Compound; Symmetry; Case; Method; Remark; Result
gas-phase ion-pair formation e⁻ + SiEtF3 → SiF3⁻ + C2H5⁺ + e⁻; -; -; CCSD(T)//ωB97X-D3(BJ); not checked against measurements; thermochemical onset at 0 K 9.90 eV
interface model of orthorhombic Hf0.5Zr0.5O2(100) on a-SiO2; -; "Hf atom (bonded to 7 O at 2.04 to 2.28 Å; 2.5 Å from the defect's centre; 1.4 Å into the orthorhombic Hf0.5Zr0.5O2 from the interface) at an O vacancy (charge 0; 0.7 Å into the amorphous SiO2 from the interface) in a stack"; PBEsol ΔSCF on HSE06 geometries; "atoms' shifts narrowly missed their lab check; one small model of the interface; the alloy is an ordered stand-in; atoms move off their sites; the frozen core made Hf's shifts 21% too large in test molecules"; "core-level Hf 4f binding-energy shift (relative to the mean line inside the orthorhombic Hf0.5Zr0.5O2 without the defect) 0.18 eV; initial-state part of the Hf 4f shift (relative to the mean line inside the orthorhombic Hf0.5Zr0.5O2 without the defect) 0.07 eV; Hf 4f core-level shift due to final-state effects, taking as reference the mean line inside the defect-free orthorhombic Hf0.5Zr0.5O2 film 0.11 eV"
gas-phase reaction Al(CH3)2Cl → Al(CH2)Cl + CH4; -; -; transition-state theory on ωB97M(2)//PBE0-D3(BJ) with Lindemann falloff; the same calculation in ωB97M-V missed its lab check on main-group rates; log10 k(T, p) in s⁻¹ for T = 300 °C, p = 100 Pa, bath gas N2 -19.0
F_O in a-InGaZnO4; -; at an O site originally bonded to Ga at 1.86 Å, Ga at 1.90 Å, Zn at 2.06 Å, In at 2.29 Å, Fermi level at the conduction band minimum, against ½F2 and ½O2; HSE06; "a learned potential made the glass; not checked against measurements; one site in one model; the ion has left its site, so it's more like an interstitial near a neutral vacancy"; formation energy of the defect in the -1 charge state 0.86 eV
OH-terminated anatase TiO2(001) (4.7 terminal OH nm⁻²); -; "surface Ti atom (bonded to 5 O, and to Cl of the adsorbate; 1.6 Å below the adsorbate-free surface's top heavy atom) beside the adsorbed product of the step O-H* + TiCl4 → O-TiCl3* + HCl, coverage 0.78 per nm²"; r²SCAN+rVV10; "the real surface's full reconstruction is left out; the product may have lower forms"; "minimum bond distance r_min(Ti–O) 1.86 Å; max. Ti-O bond distance 1.95 Å; titanium–chlorine bond distance to the adsorbate 2.67 Å"
bare W(110); -; "reaction C2H5O* → C2H4 + OH* at a full inhibitor layer of ethanol (bound by EtOH → C2H5O* + ½ H2; 6.7 per nm²), 1.48 nm² cell"; transition-state theory on optB88-vdW//r²SCAN+rVV10; "r2SCAN+rVV10 missed its lab check on layers' densities and losses; with estimated vibrations"; lg(k_forward/s⁻¹) at 250 °C 4.8
a-Si3N4 with 4.3 NH2/nm² and 4.3 NH/nm²; -; "surface N atom (bonded to H and 2 Si, and to Al of the adsorbate; 0.9 Å below the adsorbate-free surface's top heavy atom) beside intact adsorbed AlMe2Cl, coverage 0.86 per nm²"; HSE06 ΔSCF on r²SCAN+rVV10 geometries; "its lab check passed, but had no case like this; one small patch, and a learned potential made the glass; the surface is metastable, as it has a lower form"; "EB(N 1s) (adsorbate-free surface E_vac = 0, calibrated to one experimental line) 402.29 eV; N 1s chemical shift referenced to the substrate's own N 1s line 1.21 eV"
MgO:Be (rock salt, 8 Be_Mg in 16 f.u.); -; one quasi-random cell, stress-free, space group P1; HSE06 on r²SCAN+rVV10 geometries; "not checked against measurements; the rock-salt cell is probably only metastable"; calculated bandgap 6.18 eV
the gas-phase dissociative electron attachment e⁻ + SiH2(SiMe3) → SiH2⁻ + SiMe3; -; -; CCSD(T)//ωB97X-D3(BJ); not checked against measurements; thermochemical onset at 0 K 1.46 eV
amorphous oxide with a metal composition of In:Ga:Zn = 5:1:3; -; "In atom (neighbours O at 2.03, 2.12, 2.25, 2.26 and 2.59 Å; H at 1.96 Å; nearest metal Ga at 2.95 Å; 1.96 Å from the defect) at an O vacancy holding two H (charge +2; as one H on metal and a hydroxyl; the missing O was bonded to 2 In and 1 Zn; nearest metals In at 2.0 Å, In at 2.1 Å, Zn at 2.3 Å, In at 3.2 Å and Zn at 3.3 Å)"; r²SCAN ΔSCF; "not checked against measurements; a learned potential made the glass; without the cell's charged background, about 0.2 eV higher per unit of positive charge"; ΔBE(In 3d) relative to the In mean in the defect-free film 0.72 eV
Al2O3; -; recoiling O atom, corundum structure, bonded to 4 Al, 190-atom cell at 0 K, kicked along [-0.57 1 -0.43 -0.25], 48° from pointing at a bonded neighbour, on a line that passes 1.1 Å from the O atom 4.5 Å ahead; r²SCAN molecular dynamics; -; "largest single-atom E_kin excluding the struck atom, following a recoil of 32.6 eV 3.2 eV; largest single-atom E_kin excluding the struck atom, following a recoil of 35.7 eV 2.8 eV"
GaS monolayer, free-standing, with one top-side S point vacancy and one K atom; -; where it lands from above, in a periodic sheet of 63 atoms; HSE06+rVV10 on r²SCAN+rVV10 geometries; -; "HOMO level, with the atom-side vacuum level as zero -4.06 eV; E_LUMO vs. vacuum level on the side with the atom -3.17 eV"
SiI adspecies on the Si termination of NiSi2(111); -; -; rev-vdW-DF2; -; "Bader net charge Q_ads -0.05 e; ΔWF on adsorption, 1.15 nm² per adsorbate -0.07 eV; highest harmonic vibrational frequency of the adsorbate 272 cm-1"
tetragonal (P42/nmc) Hf0.5Zr0.5O2 with C on 3.12% of the cation sites; -; stress-free, one quasi-random Zr16Hf15CO64 cell; r2SCAN; "not checked against measurements; the tetragonal cell is distorted, and is tetragonal only on average"; "short lattice constant of the pseudocubic cell 5.088 Å; intermediate-length cell edge in the pseudocubic setting 5.096 Å; length of the longest pseudocubic cell edge 5.228 Å"
diamond cubic Si; Fd-3m; Ir on Si's site, charge 0, spin 1/2, about C3v symmetry, nucleus: Si with 4 Si at 2.35 to 2.36 Å, 7.62 Å from the atom with the most spin, mean of 3 alike; r²SCAN on HSE06 geometries; "rough, as it's sensitive to the k-mesh; the isotropic part lacks core polarization"; "isotropic HFCC of ²⁹Si -6.10 MHz; silicon-29 dipolar hyperfine coupling constant (A∥ − A_iso)/2 -1.15 MHz"
pseudomorphic Ni on Pd(100); -; -; RPBE; "the same calculation in r2SCAN+rVV10 missed its lab check on wetting; the slab's magnetism may be an artefact"; "per-atom energy of added monolayer 2 with the unstrained bulk metal as zero 0.05 eV; per-atom energy of added monolayer 3 with the unstrained bulk metal as zero 0.13 eV; energy per atom for the first ML to go subsurface, under the outermost substrate layer -0.43 eV"
loss of one F atom from adsorbed SiH2F to the surface, forming SiH2* and F*, on Si-terminated MoSi2(112) in the tetragonal phase; -; -; r²SCAN+rVV10//rev-vdW-DF2; the same calculation in rev-vdW-DF2 missed its lab check; ETS − EIS, with the adsorbed reactant as initial state 0.77 eV
rutile SnO2; P42/mnm; vacancy of O, charge +1, spin 1/2, about C2v symmetry, nucleus: Sn with 5 O at 2.01 to 2.06 Å, with the most spin, mean of 2 alike; r²SCAN on HSE06 geometries; -; Voronoi spin population of the atom 0.162 electrons
bixbyite In2O3; Ia-3; Cr on In's site, charge 0, spin 3/2, on the In site with 6 O at a mean 2.18 Å, about S6 symmetry, nucleus: In with 6 O at 2.13 to 2.24 Å, 3.81 Å from the atom with the most spin, mean of 6 alike; PBEsol on HSE06 geometries; the sign means little, as η is near 1; ¹¹⁵In nuclear quadrupole coupling constant 111 MHz
bare Mo(110); -; "reaction Mo(C6H6)2 → C12H11Mo* + H* (by C-H scission) at a full inhibitor layer of (dimethylamino)trimethylsilane (bound by SiMe3(NMe2) → SiC5H14N* + ½ H2; 2.0 per nm²), 1.54 nm² cell, gas at 10 Pa"; transition-state theory on rev-vdW-DF2//r²SCAN+rVV10; "not checked against measurements; a structure isn't fully relaxed; an unconfirmed saddle; assumes that the H is carried off; the inhibitors move aside, over an unknown barrier; with estimated vibrations"; "common logarithm of the net per-site reaction rate in s⁻¹ at 150 °C, competition from other reactions ignored -5.1; common logarithm of the net per-site reaction rate in s⁻¹ at 250 °C, competition from other reactions ignored -4.3; common logarithm of the net per-site reaction rate in s⁻¹ at 350 °C, competition from other reactions ignored -3.7"
copper; #225; diffusion of interstitial P; r2SCAN; not checked against measurements; "3D migration energy barrier Em without zero-point correction 0.63 eV; activation barrier for 3D migration including zero-point vibrational energy 0.61 eV"
H atom transfer from adsorbed CH3C(CH3)NH to the Si-terminated Mo3Si(110) surface, leaving CH3C(CH3)N*; -; -; r²SCAN+rVV10//rev-vdW-DF2; not checked against measurements; energy of reaction with all species adsorbed separately -0.01 eV
amorphous oxide with a metal composition of In:Ga:Zn = 4:1:1; -; "O atom (bonded to 4 In; 2.74 Å from the defect) at an O vacancy holding one H (charge -1; as H on metal; the missing O was bonded to 2 In and 1 Ga; nearest metals In at 1.7 Å, In at 1.8 Å, In at 2.1 Å, In at 3.0 Å and In at 3.6 Å)"; r2SCAN; "not checked against measurements; a learned potential made the glass; it may ionize in a larger cell; metals trap two of the electrons, and in HSE06 such forms are almost never as stable as charge +1; without the cell's charged background, about 0.2 eV higher per unit of positive charge; with the core hole its sign may differ"; "initial-state O 1s binding energy relative to the average for oxygen in the defect-free film 0.29 eV; initial-state O 1s core-level binding energy shift relative to the same atom in the defect-free structure -0.02 eV"
amorphous oxide with a metal composition of In:Ga:Zn = 1:3:6; -; O atom (bonded to 1 In, 1 Ga and 2 Zn at 1.84 to 2.19 Å), defect-free, quenched sample 1; LAK on r²SCAN geometries; "such values missed their lab check; a learned potential made the glass; the sign means little, as η is near 1"; nuclear quadrupole coupling constant C_Q of ¹⁷O -3.64 MHz
RhCl(PF3)2 on Al/Rh-terminated RhAl(110); -; -; RPBE//rev-vdW-DF2; "the same calculation in rev-vdW-DF2 missed its lab check; some starts fell apart, so it may be short-lived"; "adsorption energy E_ads (negative = bound) -1.56 eV; formation energy relative to Rh(s), HCl(g), HF(g), PH3(g) and H2(g) -3.67 eV"
hydroxylated m-ZrO2(-111) (4.5 bridging OH nm⁻²) after exchange of 0.8 OH nm⁻² for Cl; -; reaction OH(surface) + 1/2 Cl2(g) → Cl(surface) + 1/2 O2(g) + 1/2 H2(g), 1.33 nm² cell; r²SCAN+rVV10; not checked against measurements; mean reaction energy between zero coverage and this coverage 0.89 eV
gas-phase ion-pair formation e⁻ + SeHPh → SePh⁺ + H⁻ + e⁻; -; -; ωB97M-V//ωB97X-D3(BJ); not checked against measurements; thermochemical onset at 0 K 10.49 eV
Si-O bond hydrolysis (Al silicate cluster: Si(OH)3-OAl(OH)2(H2O), acid: H3O⁺, solvent: water); -; 3 further explicit waters, etchant at 1 mol/L, associative path; ωB97M-V/C-PCM//B3LYP-D4; "this method missed its lab check; the metal has fewer neighbors than in many solids, so may react far more easily than its film; the metal may hold too few waters; forms with a further bridge, which can be much lower, were left out"; "activation free energy at 25 °C (largest rise from the reactants or any earlier minimum) 78.9 kJ mol⁻¹; log10 of the Eyring rate constant per bond (s⁻¹) at 25 °C and 1 M etchant -1.0"
gas-phase ion-pair formation e⁻ + HMe-amd → Me-amd⁺ (rearranged) + H⁻ + e⁻; -; parent molecule: N,N'-dimethylacetamidine; r²SCAN-D4//ωB97X-D3(BJ); not checked against measurements; thermochemical onset at 0 K 11.38 eV
low-cristobalite SiO2(101) (single-silanol coverage: 4.9 nm⁻²); -; loss peak (mostly the Si-H stretch of SiH3 bonded to O) in the infrared difference spectrum (after less before, reacting groups only, field normal to the surface, 20 cm-1 line width) of the step O-SiH3* + H2O → O-SiH2(OH)* + H2 (earlier: SiH3(NiPr2) binds at O-H and loses NiPr2 as HNiPr2), 1.6 nm² cell; r²SCAN+rVV10; "not checked against measurements; the product may have lower forms"; per-cell reduction in infrared intensity IIR, from peak height as a single-line equivalent 25 km/mol
zinc-blende InP; F-43m; interstitial B; HSE06; "a lower state may be missing; this method missed its lab check"; "maximum stable charge state, q_max 3 e; lowest stable charge state 0.00 e"
adsorbed CH3C(CH2)C(CH3)CHO on Ru(10-15); -; -; rev-vdW-DF2; this method missed its lab check; reaction energy to form it from the gases CH4, H2O and H2 3.00 eV